Calculations on V_Ba× in BaP2O4H4 [Ccce] (supercell of 44 atoms) with r2SCAN+D3(BJ) yield an average outward movement of the atoms coordinating the defect site of 0.457 angstrom and a largest displacement of a host atom of 0.595 angstrom.